DFT results

ZrInSn2 (space group P4/mmm), (110) surface, 10.9 Å film by mBEEF → workfunction 4.22 eV
NiPt, (001) film, about 8 Å thick, with Co for the outermost Ni by HSE (remark: doubtful: the cells may be in different spin or electronic states, so their differences needn't come from the stated change) → workfunction 5.03 eV
BaRh2Sb (space group R-3m), (11-20) surface, 9.0 Å film by v2-sregTM → workfunction 3.39 eV
NiAgZn4, (100)-oriented slab, thickness ≈ 13 Å, indexed as {001} in the underlying tetragonal cell by optPBE-vdW → workfunction 3.93 eV
Mn3Cu4Ge2(10-10) surface (space group P-62m), film 12.0 angstroms in thickness by r²SCAN+rVV10 → workfunction 4.42 eV
Ti5Ni6Al(001) surface (space group Immm), film 6.0 angstroms in thickness by r²SCAN → workfunction 3.91 eV
TaMo8(110) surface (space group I4/mmm), film 6.7 angstroms in thickness by r²SCAN → workfunction 4.71 eV
Ti2VSe6 (space group C2/m), sheet, 2 layers by mBEEF → workfunction 6.04 eV
W5RuPt4 (space group P4/mmm), (101) surface, 10.8 Å film by vdW-DF3-opt1 → workfunction 5.11 eV
TaO (space group Pm-3m), (110) surface, 15.8 Å film by GGA-PBEsol → workfunction 3.53 eV
BaPtGa(100) surface (space group P4/nmm), film 6.9 angstroms in thickness by GGA-PBEsol → workfunction 2.90 eV
AuZn2Ga(110) surface (space group P4/mmm), film 12.3 angstroms in thickness by HSE → workfunction 4.29 eV
CmPd3, (111)-oriented slab, roughly 7 Å in thickness, hafnium in place of the outermost curium by DFT-LDA → workfunction 5.07 eV
Ca2ScPd3 (space group P4/mmm), (110) surface, 9.5 Å film by GGA-PBEsol → workfunction 3.16 eV
ScMoC2(11-20) surface (space group P63/mmc), film 6.2 angstroms in thickness by r²SCAN → workfunction 3.67 eV
MnAgZn(100) surface (space group P4/nmm), film 6.9 angstroms in thickness by DFT-LDA (remark: doubtful) → workfunction 3.81 eV